Formula	Symmetry	Case	Functional	Remark	Result
β-Si3N4	P63/m	B on Si's site next to C on Si's site, net spin 1 μB at charge -2 and 0 μB at charge -3	DFT (r2SCAN)	the pair isn't bound at some charges; one vibration describes it poorly; such values missed their lab check	dimensionless Huang–Rhys coupling constant S for the defect relaxing in charge state -2 from its charge -3 geometry 31; effective phonon energy at charge -2, -2/-3 configuration coordinate 79 meV; dimensionless Huang–Rhys coupling constant S for the defect relaxing in charge state -3 from its charge -2 geometry 19; effective phonon energy at charge -3, -2/-3 configuration coordinate 90 meV; emission FWHM at 0 K for hole capture in charge state -3 0.61 eV
zinc-blende gallium arsenide	-	nitrogen–vacancy complex (N_As–Vac_As), N↑ − N↓ equivalent to 1 μB at q = 0 and 0 μB at q = -1, higher-lying local minimum at q = 0	hybrid DFT (HSE06)	one charge is never the lowest (negative U); one vibration describes it poorly; from an extrapolated curve; such values missed their lab check	dimensionless Huang–Rhys coupling constant S for the defect relaxing in charge state 0 from its charge -1 geometry 55
2H-aluminum nitride	-	zinc–hydrogen complex (Zn_Al–Hᵢ), N↑ − N↓ equivalent to 0 μB at q = 0 and 1 μB at q = -1, higher-lying local minimum at q = 0	DD-r²SCAN	one charge is never the lowest (negative U); one vibration describes it poorly; such values missed their lab check	dimensionless Huang–Rhys coupling constant S for the defect relaxing in charge state 0 from its charge -1 geometry 110; effective phonon energy at charge 0, 0/-1 configuration coordinate 40 meV; effective phonon energy at charge -1, 0/-1 configuration coordinate 42 meV; emission FWHM at 0 K for hole capture in charge state -1 0.48 eV
monoclinic gallium oxide	-	rhenium at the gallium position (Re_Ga), at the Ga site with 4 O neighbors (average distance 1.84 Å), spin moment 0 μB in the +4 charge state and 1 μB in the +3 charge state, with the +3 charge state in a metastable structure	DD-r²SCAN	one vibration describes it poorly; such values missed their lab check	dimensionless Huang–Rhys coupling constant S for the defect relaxing in charge state +4 from its charge +3 geometry 52; effective phonon energy at charge +4, +4/+3 configuration coordinate 22 meV; dimensionless Huang–Rhys coupling constant S for the defect relaxing in charge state +3 from its charge +4 geometry 87; effective phonon energy at charge +3, +4/+3 configuration coordinate 17 meV; emission bandwidth at 0 K for electron capture by a center of charge +4 0.41 eV
alpha-quartz silica	P3₂21, no. 154	fluorine–hydrogen complex (F_O–Hᵢ), N↑ − N↓ equivalent to 0 μB at q = +2 and 1 μB at q = +1, higher-lying local minimum at q = +1	DFT (r2SCAN)	one charge is never the lowest (negative U); the pair isn't bound at some charges; one vibration describes it poorly; such values missed their lab check	dimensionless Huang–Rhys coupling constant S for the defect relaxing in charge state +2 from its charge +1 geometry 78; effective phonon energy at charge +2, +2/+1 configuration coordinate 32 meV; effective phonon energy at charge +1, +2/+1 configuration coordinate 18 meV
wurtzite ZnO	P63mc	P on O's site, net spin 0 μB at charge +7 and 1 μB at charge +6	DD-r²SCAN	it has rearranged away from the named sites; the same atoms are lower as another defect; an unsure charge correction; one vibration describes it poorly; from an extrapolated curve; such values missed their lab check	dimensionless Huang–Rhys coupling constant S for the defect relaxing in charge state +6 from its charge +7 geometry 46
ferroelectric orthorhombic hafnium oxide	-	nitrogen at the oxygen position (N_O), 4-fold Hf-coordinated O site, mean distance 2.18 Å, total magnetic moment 0 μB for q = +7 and 1 μB for q = +6	DD-r²SCAN	it has rearranged away from the named sites; a lower electronic state was found; one charge is never the lowest (negative U); an unsure charge correction; one vibration describes it poorly; a lower structure may be missing; such values missed their lab check	dimensionless Huang–Rhys coupling constant S for the defect relaxing in charge state +7 from its charge +6 geometry 50; effective phonon energy at charge +7, +7/+6 configuration coordinate 52 meV; dimensionless Huang–Rhys coupling constant S for the defect relaxing in charge state +6 from its charge +7 geometry 160; effective phonon energy at charge +6, +7/+6 configuration coordinate 24 meV
4H-SiC	P63mc	Ge on Si's site next to interstitial H, on the quasi-cubic site of Si, net spin 0 μB at charge +1 and 1 μB at charge 0, in a metastable form at charge +1	HISS	one charge is never the lowest (negative U); one vibration describes it poorly; such values missed their lab check	dimensionless Huang–Rhys coupling constant S for the defect relaxing in charge state +1 from its charge 0 geometry 22; effective phonon energy at charge +1, +1/0 configuration coordinate 139 meV; effective phonon energy at charge 0, +1/0 configuration coordinate 76 meV
bixbyite indium oxide	Ia-3, no. 206	nitrogen at the oxygen position (N_O), overall spin moment 0 μB when the defect charge is +1, 1 μB when it is 0	DD-r²SCAN	one charge is never the lowest (negative U); a lower electronic state was found; one vibration describes it poorly; such values missed their lab check	dimensionless Huang–Rhys coupling constant S for the defect relaxing in charge state +1 from its charge 0 geometry 34; effective phonon energy at charge +1, +1/0 configuration coordinate 58 meV; effective phonon energy at charge 0, +1/0 configuration coordinate 38 meV
zirconium silicate (ZrSiO₄)	I4₁/amd, no. 141	oxygen vacancy defect (Vac_O), overall spin moment 0 μB when the defect charge is +2, 1 μB when it is +1	HISS	one charge is never the lowest (negative U); one vibration describes it poorly; such values missed their lab check	dimensionless Huang–Rhys coupling constant S for the defect relaxing in charge state +2 from its charge +1 geometry 37; effective phonon energy at charge +2, +2/+1 configuration coordinate 76 meV; dimensionless Huang–Rhys coupling constant S for the defect relaxing in charge state +1 from its charge +2 geometry 35; effective phonon energy at charge +1, +2/+1 configuration coordinate 46 meV; emission FWHM at 0 K for hole capture in charge state +1 0.60 eV
α-alumina	R-3c, no. 167	fluorine at the oxygen position (F_O), overall spin moment 1 μB when the defect charge is 0, 0 μB when it is -1	hybrid DFT (HSE06)	one charge is never the lowest (negative U); it has rearranged away from the named sites; one vibration describes it poorly; from an extrapolated curve; such values missed their lab check	dimensionless Huang–Rhys coupling constant S for the defect relaxing in charge state -1 from its charge 0 geometry 46
monoclinic zirconia	-	interstitial nitrogen atom (Nᵢ), N↑ − N↓ equivalent to 0 μB at q = +1 and 1 μB at q = 0, higher-lying local minimum at q = +1	DFT (r2SCAN)	a lower electronic state was found; one charge is never the lowest (negative U); one vibration describes it poorly; from an extrapolated curve; such values missed their lab check	dimensionless Huang–Rhys coupling constant S for the defect relaxing in charge state 0 from its charge +1 geometry 120
hafnium silicate (HfSiO₄)	I4₁/amd, no. 141	fluorine at the oxygen position (F_O), overall spin moment 0 μB when the defect charge is +1, 1 μB when it is 0	DFT (r2SCAN)	one charge is never the lowest (negative U); one vibration describes it poorly; from an extrapolated curve; such values missed their lab check	dimensionless Huang–Rhys coupling constant S for the defect relaxing in charge state 0 from its charge +1 geometry 50
cubic zinc telluride	-	chlorine at the tellurium position (Cl_Te), overall spin moment 1 μB when the defect charge is 0, 0 μB when it is -1	DD-r²SCAN	one charge is never the lowest (negative U); one vibration describes it poorly; such values missed their lab check	dimensionless Huang–Rhys coupling constant S for the defect relaxing in charge state 0 from its charge -1 geometry 52; effective phonon energy at charge 0, 0/-1 configuration coordinate 11 meV; effective phonon energy at charge -1, 0/-1 configuration coordinate 21 meV; emission FWHM at 0 K for hole capture in charge state -1 0.15 eV
diamond-cubic Ge	Fd-3m	C on Ge's site next to P on Ge's site, net spin 0 μB at charge +1 and 1 μB at charge 0	HISS	a lower electronic state was found; the pair isn't bound at some charges; one vibration describes it poorly; from an extrapolated curve; such values missed their lab check	dimensionless Huang–Rhys coupling constant S for the defect relaxing in charge state 0 from its charge +1 geometry 50